With DD-r²SCAN + one-dimensional multiphonon theory with HSE06 coupling, we obtain for a missing Si atom complexed with P on the Si site in 4H-SiC (P6₃mc, #186) (hexagonal and quasi-cubic Si sites, net spin 2 μB at charge +1 and 3 μB at charge 0, metastable configuration at charge +1) (remark: the same atoms are lower as another defect; may be a broken-symmetry spin state; the spin is unsure; such values missed their lab check badly, and real capture can be far faster) a hole-capture cross section of the 0 charge state at room temperature, direct multiphonon process of 1.3e-17 cm².

Calculations on MoO₂I₂ adsorbed on CH₃-precovered Mo(110) with 7.1 CH₃ per nm² (surface cell area 1.12 nm²) with RPBE//rev-vdW-DF2 (remark: the same calculation in rev-vdW-DF2 missed its lab check on clean surfaces; it may split as it lands) yield a coverage-induced change in adsorption energy from the clean surface (positive if weaker) of 3.49 eV.

With rev-vdW-DF2, we obtain for CH₃-precovered (7.8 nm⁻²), Si-terminated NbSi₂(101̄2) with adsorbed SiHI₂ (surface cell area 1.53 nm²) (remark: this method missed its lab check on clean surfaces; the surface itself rearranges; the layer rearranges into a higher form than its reference, and a lower one may exist; an adsorbate has partly split; an adsorbed state may be short-lived; may include a further rebuilding of the surface) a coverage-induced change in adsorption energy from the clean surface (positive if weaker) of 0.89 eV.

With RPBE on r²SCAN geometries, we obtain for vacancy-mediated Ir diffusion in Ta₂N (P3̄1m, #162) (Ta-site substitutional–vacancy pair, vacancy also on the Ta site) (remark: not checked against measurements; activation energies built on it missed their lab check) a migration barrier within the (001) plane of 2.96 eV, an upper bound on the migration barrier for three-dimensional diffusion of 3.02 eV and an E_saddle,max (solute hops) − E_min (solute–vacancy pair) of 1.75 eV.

Calculations on the reaction O-H* + B(OMe)3 → O-B(OMe)2* + MeOH (first ligand exchange) on α-cristobalite SiO₂(101) with a single-silanol density of 4.9 nm⁻² (1.63 nm² supercell) with rev-vdW-DF2//r²SCAN+rVV10 (remark: not checked against measurements) yield a reactant Ead (negative for exothermic adsorption) of -0.84 eV, an energy of reaction ΔEr (reactants and products both separated) of -0.36 eV, an E(adsorbed products before desorption) − E(separated reactants) of -0.72 eV and a volatile by-product desorption energy of 0.35 eV.

Calculations on a Zn atom (bonded to 5 O at 1.94 to 2.28 Å) in amorphous In-Ga-Zn-O (In:Ga:Zn = 1:3:6) (pristine structure from quench run 5) with LAK on r²SCAN geometries (remark: such values missed their lab check; a learned potential made the glass) yield a QCC C_Q for Zn-67 of -20.5 MHz.

Calculations on a carbon vacancy near the interface of SiO₂ with the two polar faces of 4H-SiC in model 3 (site bound to 4 Si in 4H-SiC, 3.8 Å from interface 1, where its (0001) silicon face meets SiO₂) with DFT-HSE06 (remark: one site in one model; this method missed its lab check) yield an ε(-1/-2) − E_VBM, 4H-SiC of 2.73 eV, a -1/-2 ionization level below the CBM of 4H-SiC of 0.40 eV, a -1/-2 trap level above the valence band edge of amorphous SiO₂ of 5.20 eV and a trap depth below the conduction band of amorphous SiO₂, -1/-2 transition of 2.27 eV.

With r²SCAN-D4//ωB97X-D3(BJ), we obtain for gaseous NiH(dmap) (dmap: 1-dimethylamino-2-propoxide) (remark: the singlet is spin-contaminated, so the true gap may be twice this) a ΔEST (singlet minus triplet) of 31.1 kJ mol⁻¹.